Calculated properties

compound; symmetry; system; theory; remark; result
hexagonal La2O3; P-3m1; Y on La's site next to Y on La's site, charge -1, spin 1/2, about C1 symmetry, nucleus: Y with 7 O at 2.22 to 2.95 Å, part of the defect, 5.26 Å from the atom with the most spin; r2SCAN on HSE06 geometries; the defect's images may have set the spin's place; local spin population from Voronoi analysis 0.041 electrons
4H-SiC; -; complex formed by B on the Si site and Ge on the Si site, 4H polytype, charge 0, spin 1/2, on the hexagonal site of Si and the hexagonal site of Si, about C1 symmetry, nucleus: Si with 4 C at 1.86 to 1.90 Å, 1.86 Å from the atom with the most spin; HSE06 hybrid DFT; -; "local spin population from Voronoi analysis 0.007 electrons; integrated s spin density inside the atomic PAW sphere -0.003 electrons; p-orbital spin population in the atom's PAW sphere -0.006 electrons; d-orbital spin population in the atom's PAW sphere 0.010 electrons"
HfZrO₄; Pc; complex formed by La on the Zr site and Ti on the Hf site, polar orthorhombic phase, Hf and Zr in alternate (001) planes, charge 0, spin 1/2, about C1 symmetry, nucleus: O with 2 Zr at 2.05 to 2.18 Å and 1 Hf at 2.11 Å, 2.62 Å from the atom with the most spin; r2SCAN on HSE06 geometries; a lower, rearranged state exists; local spin population from Voronoi analysis 0.057 electrons
diamond cubic Si; Fd3̄m; complex formed by a Si vacancy and a Li interstitial defect, charge +1, spin 1, about C3v symmetry, nucleus: Si with 4 Si at 2.35 to 2.36 Å, 5.78 Å from the atom with the most spin, mean of 6 alike; HSE06 hybrid DFT; -; "local spin population from Voronoi analysis 0.015 electrons; integrated s spin density inside the atomic PAW sphere 0.001 electrons; p-orbital spin population in the atom's PAW sphere 0.006 electrons; d-orbital spin population in the atom's PAW sphere 0.001 electrons"
beta-Si₃N₄; -; complex formed by C on the Si site and Ge on the Si site, charge -1, spin 1/2, about C1 symmetry, nucleus: Si with 4 N at 1.72 to 1.75 Å, 2.75 Å from the atom with the most spin; HSE06 hybrid DFT; -; "local spin population from Voronoi analysis 0.012 electrons; integrated s spin density inside the atomic PAW sphere 0.005 electrons; p-orbital spin population in the atom's PAW sphere 0.005 electrons; d-orbital spin population in the atom's PAW sphere 0.002 electrons"
ferroelectric orthorhombic HfO₂; -; complex formed by C on the O site and Si on the Hf site, charge -1, spin 1/2, on the O site with 4 Hf at a mean 2.18 Å, about C1 symmetry, nucleus: Hf with 6 O at 2.04 to 2.35 Å and 1 C at 2.33 Å, 2.33 Å from the atom with the most spin; HSE06 hybrid DFT; "this charge is never the stable one; the electron may be partly the host's own"; "local spin population from Voronoi analysis 0.042 electrons; integrated s spin density inside the atomic PAW sphere 0.002 electrons; p-orbital spin population in the atom's PAW sphere 0.006 electrons; d-orbital spin population in the atom's PAW sphere 0.027 electrons"
α-GaN; -; complex formed by Sn on the Ga site and a Ga vacancy, charge +1, spin 3/2, about Cs symmetry, nucleus: Sn with 4 N at 1.99 to 2.08 Å, part of the defect, 4.67 Å from the atom with the most spin; HSE06 hybrid DFT; the ground state is unsure; "local spin population from Voronoi analysis -0.002 electrons; integrated s spin density inside the atomic PAW sphere -0.001 electrons; p-orbital spin population in the atom's PAW sphere -0.001 electrons; d-orbital spin population in the atom's PAW sphere 0.001 electrons; N_f↑ − N_f↓ in the atom's PAW sphere 0.001 electrons"
diamond-cubic Ge; -; C–vacancy pair, at the measured lattice, charge -1, spin 1/2, about Cs symmetry, nucleus: Ge with 4 Ge at 2.44 to 2.46 Å, 5.8 Å from the atom with the most spin, mean of 2 alike; r2SCAN on HSE06 geometries; sensitive to the k-mesh; local spin population from Voronoi analysis 0.016 electrons